## tetragonal CsAuClF2 (I4/mmm)
r²SCAN results
density: 5.18 g/cm^3
decomposition energy (negative if stable): 44 meV per atom
cohesive energy per atom: 3.12 eV atom⁻¹

## tetragonal YO(OH)
PBE results
density: 4.72 g/cm^3
decomposition energy (negative if stable): -8 meV per atom
cohesive energy per atom: 5.82 eV atom⁻¹

## ZnGaSbTe (R3m)
r²SCAN+rVV10 results
density: 5.63 g/cm^3
decomposition energy (negative if stable): 25 meV per atom
cohesive energy per atom: 2.85 eV atom⁻¹

## Ba2Cu3O5 (Imm2)
r²SCAN results
density: 5.62 g/cm^3
decomposition energy (negative if stable): 54 meV per atom
cohesive energy per atom: 4.57 eV atom⁻¹

## tetragonal lanthanum platinum oxide LaPt2O4 (I41/a)
r²SCAN results
density: 10.69 g/cm^3
decomposition energy (negative if stable): -40 meV per atom
cohesive energy per atom: 5.59 eV atom⁻¹
Fermi-level density of states: 0.53 per eV per atom

## hexagonal chromium chloride CrCl3 (P63/mcm)
r²SCAN+U results
density: 2.57 g/cm^3
decomposition energy (negative if stable): 39 meV per atom
experiment: CrCl3 (hexagonal): density 2.87 g/cm³ (298 K)

## cubic lithium nickel hydride Li3NiH6 (Fm-3m)
r²SCAN results
density: 1.91 g/cm^3
decomposition energy (negative if stable): 81 meV per atom
cohesive energy per atom: 2.59 eV atom⁻¹
Fermi-level density of states: 0.10 per eV per atom

## orthorhombic ZrGeTe4 (Cmc21)
r²SCAN+rVV10 results
density: 6.23 g/cm^3
decomposition energy (negative if stable): -33 meV per atom
cohesive energy per atom: 3.94 eV atom⁻¹

## hexagonal Co3Ga intermetallic (P63/mmc)
r²SCAN results
density: 8.99 g/cm^3
decomposition energy (negative if stable): 82 meV per atom
cohesive energy per atom: 4.27 eV atom⁻¹
Fermi-level density of states: 1.18 per eV per atom

## tetragonal V3Al intermetallic (P4/mmm)
r²SCAN results
density: 5.24 g/cm^3
decomposition energy (negative if stable): 34 meV per atom
cohesive energy per atom: 4.65 eV atom⁻¹
Fermi-level density of states: 0.10 per eV per atom

## cubic cobalt vanadium germanide Co2VGe (Fm-3m)
r²SCAN results
density: 8.55 g/cm^3
decomposition energy (negative if stable): 37 meV per atom
cohesive energy per atom: 4.74 eV atom⁻¹
Fermi-level density of states: 0.73 per eV per atom

## GdTiSi (P4/nmm)
PBE results
density: 6.16 g/cm^3
decomposition energy (negative if stable): -2 meV per atom
cohesive energy per atom: 5.16 eV atom⁻¹
Fermi-level density of states: 0.77 per eV per atom

## orthorhombic magnesium vanadium boride MgVB4 (Pmmm), no spin
r²SCAN results
density: 3.90 g/cm^3
cohesive energy per atom: 5.65 eV atom⁻¹
Fermi-level density of states: 0.19 per eV per atom

## rhombohedral Li6BN3 (R-3m)
r²SCAN results
density: 1.65 g/cm^3
decomposition energy (negative if stable): 69 meV per atom
cohesive energy per atom: 3.69 eV atom⁻¹

## tetragonal scandium protactinium fluoride ScPaF8 (P422)
r²SCAN+rVV10 results
density: 6.02 g/cm^3
decomposition energy (negative if stable): -22 meV per atom
cohesive energy per atom: 5.94 eV atom⁻¹

## rhombohedral K4SeS2 (R-3m)
r²SCAN results
density: 2.24 g/cm^3
decomposition energy (negative if stable): 58 meV per atom
cohesive energy per atom: 2.83 eV atom⁻¹

## tetragonal Mn8Zn5Al3 intermetallic (I4/mmm)
r²SCAN results
density: 6.20 g/cm^3
decomposition energy (negative if stable): 39 meV per atom
cohesive energy per atom: 2.90 eV atom⁻¹
Fermi-level density of states: 0.51 per eV per atom

## monoclinic sodium lutetium iron oxide Na5Lu3Fe2O10 (C2/m)
r²SCAN+U results
density: 6.24 g/cm^3
decomposition energy (negative if stable): 27 meV per atom

## CsCd2Br5 (P31m)
r²SCAN results
density: 4.23 g/cm^3
decomposition energy (negative if stable): 57 meV per atom
cohesive energy per atom: 2.46 eV atom⁻¹

## hexagonal GdMgPd intermetallic (P-62m)
r²SCAN results
density: 7.24 g/cm^3
decomposition energy (negative if stable): -19 meV per atom
cohesive energy per atom: 3.92 eV atom⁻¹
Fermi-level density of states: 0.64 per eV per atom

## cubic NbTc2Al intermetallic (Fm-3m)
r²SCAN results
density: 8.73 g/cm^3
decomposition energy (negative if stable): 36 meV per atom
cohesive energy per atom: 6.05 eV atom⁻¹
Fermi-level density of states: 0.90 per eV per atom

## monoclinic Pb2TeO5 (C2/c)
PBE results
density: 8.32 g/cm^3
decomposition energy (negative if stable): -78 meV per atom
cohesive energy per atom: 4.09 eV atom⁻¹
experiment: density 8.806 g/cm³ (ottoite, calculated from X-ray cell)

## monoclinic Cs2Cr2Cl5F (Cc)
r²SCAN+U results
density: 3.46 g/cm^3
decomposition energy (negative if stable): 20 meV per atom

## orthorhombic sodium chromium oxide Na2CrO4 (Cmcm)
r²SCAN results
density: 2.84 g/cm^3
decomposition energy (negative if stable): -139 meV per atom
cohesive energy per atom: 4.49 eV atom⁻¹
experiment: density 2.7 g/cm³, cohesive energy 2950.1 kJ/mol (298 K)

## rhombohedral Ce2Mn2Zn15 intermetallic (R-3m)
r²SCAN results
density: 7.40 g/cm^3
decomposition energy (negative if stable): 10 meV per atom
cohesive energy per atom: 2.17 eV atom⁻¹
Fermi-level density of states: 0.41 per eV per atom

## monoclinic potassium copper manganese fluoride K3Cu2Mn2F12 (P2)
r²SCAN+U results
density: 3.67 g/cm^3

## orthorhombic magnesium vanadium oxide Mg4VO5 (Immm)
r²SCAN results
density: 4.02 g/cm^3
decomposition energy (negative if stable): 11 meV per atom
cohesive energy per atom: 5.39 eV atom⁻¹

## orthorhombic YMnPt intermetallic (Imma)
r²SCAN results
density: 10.04 g/cm^3
decomposition energy (negative if stable): 73 meV per atom
cohesive energy per atom: 5.18 eV atom⁻¹
Fermi-level density of states: 0.70 per eV per atom

## chalcopyrite CuFeS2
r²SCAN results
density: 4.23 g/cm^3
decomposition energy (negative if stable): -82 meV per atom
cohesive energy per atom: 4.16 eV atom⁻¹
experiment: density 4.2 g/cm³ (tetragonal, 298 K)

## trigonal Dy2O2Te (P-3m1)
PBE results
density: 8.39 g/cm^3
decomposition energy (negative if stable): 80 meV per atom

## cubic sodium vanadium rhenium oxide NaVReO6 (F-43m)
PBE results
density: 5.54 g/cm^3
decomposition energy (negative if stable): 104 meV per atom
cohesive energy per atom: 5.61 eV atom⁻¹
Fermi-level density of states: 0.18 per eV per atom

## hexagonal hafnium iridium arsenide HfIrAs (P63mc)
r²SCAN results
density: 14.09 g/cm^3
decomposition energy (negative if stable): 204 meV per atom
cohesive energy per atom: 6.25 eV atom⁻¹
Fermi-level density of states: 0.14 per eV per atom